First-principles data

rev-vdW-DF2 gives W3MoSe2Te6 (Pm, #6) an electronic DOS in a window of about ±0.4 eV centered on the Fermi energy of 0.267 states/eV per atom.

SCAN gives AuAgSn2 (P3m1, #156) an electronic DOS in a window of about ±0.4 eV centered on the Fermi energy of 0.343 states/eV per atom.

PBEsol predicts that ZrNi6Si6 (P6/mmm) (+1.5% uniaxial strain along [0001]) has an electronic DOS in a window of about ±0.4 eV centered on the Fermi energy of 0.589 states/eV per atom, an E(ε) − E(0) of 3.411 meV per atom and a stress along the uniaxial loading direction (positive for tension) of 5.750 GPa.

r2SCAN gives Ge3Si8C (Cm, #8) (-4.5% uniaxial strain along [100]) an electronic DOS in a window of about ±0.4 eV centered on the Fermi energy of 0.068 states/eV per atom, an E(ε) − E(0) of 11.15 meV per atom and a stress along the uniaxial loading direction (positive for tension) of -3.772 GPa.

LAK gives Hf3Zr3AlSn (R-3) an electronic DOS in a window of about ±0.4 eV centered on the Fermi energy of 1.054 states/eV per atom.

SCAN gives VNb2TaO8 (Cmm2, #35) (-1.5% biaxial strain in the (001) plane) an electronic DOS in a window of about ±0.4 eV centered on the Fermi energy of 0.299 states/eV per atom, a spin polarization around the Fermi energy of 74.91 % and a largest on-site spin moment of 2.308 μ_B.

LDA gives Cu6TeSe5 (P3m1, #156) an electronic DOS in a window of about ±0.4 eV centered on the Fermi energy of 0.352 states/eV per atom.

SCAN predicts that L10 IrMn has an electronic DOS in a window of about ±0.4 eV centered on the Fermi energy of 1.044 states/eV per atom and a largest on-site spin moment of 3.153 μ_B.

PBEsol gives Hf4AuCuAl6 (C2/m, #12) an electronic DOS in a window of about ±0.4 eV centered on the Fermi energy of 0.648 states/eV per atom.

PBEsol predicts that HfVTi2O8 (Cmm2, #35) (+1% biaxial strain in the (100) plane, other dimensions held) (remark: doubtful: the average over energy may be far from the value at the Fermi level itself, and can even change the other way) has an electronic DOS in a window of about ±0.4 eV centered on the Fermi energy of 0.282 states/eV per atom.

PBE gives HfZrCN (P1) an electronic DOS in a window of about ±0.4 eV centered on the Fermi energy of 0.314 states/eV per atom and a total energy with respect to the Pmm2-ordered phase of 2.925 meV per atom.

rVV10 gives Al3B3N4P2 (P3m1, #156) an electronic DOS in a window of about ±0.4 eV centered on the Fermi energy of 0.145 states/eV per atom.

PBE+D3(BJ) gives HfZrTa2S8 (P2/m) an electronic DOS in a window of about ±0.4 eV centered on the Fermi energy of 0.325 states/eV per atom.

PBE predicts that RuCuAl12 (Amm2, #38) (at 2.5 GPa) has an electronic DOS in a window of about ±0.4 eV centered on the Fermi energy of 0.413 states/eV per atom.

r2SCAN+rVV10 predicts that Cr2WMoN4 (P3m1, #156) (P3m1 order with 9% unlike pairs) has an electronic DOS in a window of about ±0.4 eV centered on the Fermi energy of 0.557 states/eV per atom.

optB88-vdW gives Si6C5Ge (P3m1, #156) (remark: doubtful) an electronic DOS in a window of about ±0.4 eV centered on the Fermi energy of 0.144 states/eV per atom.